Simulation summary

[r2SCAN ΔSCF] amorphous In-Ga-Zn oxide (In:Ga:Zn = 2:1:2), O atom (neighbours In at 2.06 Å (which has 4 O), In at 2.10 Å (6 O), In at 2.23 Å (5 O); 2.81 Å from the defect) at interstitial H (charge -1; as H on metal; nearest metals Zn at 1.6 Å, In at 1.9 Å, Ga at 3.4 Å, Zn at 3.5 Å and Zn at 3.5 Å) (remark: not checked against measurements; a learned potential made the glass; usually not the lowest form at this charge; without the cell's charged background, about 0.2 eV higher per unit of positive charge): core-electron binding energy shift ΔCEBE of O 1s from the O mean in the defect-free film = -0.81 eV
[HSE06 ΔSCF on r2SCAN geometries] amorphous indium gallium zinc oxide with an atomic ratio of In:Ga:Zn = 1:4:1, O atom (neighbours Ga at 1.85 Å (which has 4 O), Ga at 1.88 Å (4 O), Ga at 1.89 Å (5 O); 3.83 Å from the defect) at an O vacancy (charge +2; the missing O was bonded to 1 In and 2 Ga; nearest metals Ga at 2.1 Å, In at 2.1 Å, Ga at 2.6 Å, Ga at 3.0 Å and In at 3.5 Å) (remark: not checked against measurements; a learned potential made the glass; without the cell's charged background, about 0.2 eV higher per unit of positive charge): core-electron binding energy shift ΔCEBE of O 1s from the O mean in the defect-free film = 0.66 eV